Simulation summary

B2GP-PLYP-D3(BJ)//ωB97X-D3(BJ) gives cleavage of the Co(PF3)2–PF3 bond in gas-phase Co(PF3)3 (remark: not checked against measurements; the double hybrid and the other functionals disagree; spin-contaminated; an electronic state is unsure) a bond dissociation energy D_0 of 2.83 eV.
ωB97M-V//ωB97X-D3(BJ) gives the unimolecular decomposition of SbO2Cl(g) to SbO2(g) and Cl(g) (remark: not checked against measurements) a bond dissociation energy D_0 of 2.42 eV.
CCSD(T)//ωB97X-D3(BJ) predicts that the gas-phase dissociation Ge(SiH3)3 → Ge(SiH3)2 + SiH3 (remark: not checked against measurements) has a bond dissociation energy D_0 of 2.37 eV.
CCSD(T)//ωB97X-D3(BJ) predicts that the gas-phase dissociation TeMe(SMe) → TeMe + SMe (remark: not checked against measurements) has a bond dissociation energy D_0 of 2.12 eV.
r2SCAN-D4//ωB97X-D3(BJ) predicts that the gas-phase dissociation SiH3(OCH2CF3) → SiH2(OCH2CF3) + H (remark: not checked against measurements) has a bond dissociation energy D_0 of 3.73 eV.
B2GP-PLYP-D3(BJ)//ωB97X-D3(BJ) predicts that the unimolecular decomposition of SiFI(g) to SiI(g) and F(g) (remark: not checked against measurements) has a bond dissociation energy D_0 of 6.07 eV.
CCSD(T)//ωB97X-D3(BJ) gives the gas-phase dissociation SiH3(CH2tBu) → SiH2(CH2tBu) + H (remark: not checked against measurements) a bond dissociation energy D_0 of 3.91 eV.
CCSD(T)//ωB97X-D3(BJ) gives the unimolecular decomposition of C2F3Br(g) to CFBrCF(g) and F(g) (parent molecule: bromotrifluoroethylene) (remark: not checked against measurements) a bond dissociation energy D_0 of 5.38 eV.
r2SCAN-D4//ωB97X-D3(BJ) gives the gas-phase dissociation MoCl4(OEt) → MoCl3(OEt) + Cl (remark: not checked against measurements) a bond dissociation energy D_0 of 2.62 eV.
CCSD(T)//ωB97X-D3(BJ) predicts that the gas-phase dissociation OsMe2 → OsMe + CH3 (remark: not checked against measurements) has a bond dissociation energy D_0 of 2.63 eV.
r2SCAN-D4//ωB97X-D3(BJ) predicts that the gas-phase dissociation AlBr3(OMe2) → AlBr3 + Me2O (remark: not checked against measurements) has a bond dissociation energy D_0 of 1.31 eV.
r2SCAN-D4//ωB97X-D3(BJ) gives the gas-phase dissociation MoCpCl(CO)3 → MoCl(CO)3 + Cp (remark: not checked against measurements) a bond dissociation energy D_0 of 3.12 eV.